First-principles data

(Na, Nb) co-substituted perovskite CaTiO$_{3}$ (2 Na on Ca sites and 2 Nb on Ti sites per 8 formula units), one SQS realization, zero-stress geometry, s.g. P1, a ≤ b ≤ c in pseudocubic notation | PBEsol on r2SCAN+rVV10 geometries (remark: not checked against measurements) | average oxygen Born charge along a -3.08 e | site-averaged b-axis Born effective charge of oxygen -3.05 e | average c-axis Born charge of oxygen -2.95 e
rocksalt BaO with 1 Ba replaced by Mg in a supercell of 16 formula units, unstressed R3m structure, pseudo-cubic axes ordered a ≤ b ≤ c | PBEsol on r2SCAN+rVV10 geometries (remark: not checked against measurements) | average oxygen Born charge along a -2.67 e | site-averaged b-axis Born effective charge of oxygen -2.67 e | average c-axis Born charge of oxygen -2.67 e
coherent rutile TiO$_{2}$/HfO$_{2}$ multilayer with periodic (101) stacking, alternating 1 and 3 cation planes, zero stress, space group Pc, ideal rutile axes | PBEsol on r2SCAN+rVV10 geometries (remark: not checked against measurements) | average oxygen Born charge along a -2.68 e | site-averaged b-axis Born effective charge of oxygen -2.75 e | average c-axis Born charge of oxygen -3.21 e
(Zn, La) co-substituted perovskite BaZrO$_{3}$ (1 Zn on Zr sites and 2 La on Ba sites per 8 formula units), most favorable arrangement found, cell and ions relaxed, space group P1, referred to pseudo-cubic axes a ≤ b ≤ c | PBEsol on r2SCAN+rVV10 geometries (remark: not checked against measurements) | average oxygen Born charge along a -2.83 e | site-averaged b-axis Born effective charge of oxygen -2.87 e | average c-axis Born charge of oxygen -2.86 e
(La, Sc) co-substituted perovskite CaTiO$_{3}$ (1 La on Ca sites and 1 Sc on Ti sites per 8 formula units), one SQS realization, zero-stress geometry, s.g. P1, a ≤ b ≤ c in pseudocubic notation | PBEsol on r2SCAN+rVV10 geometries (remark: not checked against measurements) | average oxygen Born charge along a -3.03 e | site-averaged b-axis Born effective charge of oxygen -3.02 e | average c-axis Born charge of oxygen -3.00 e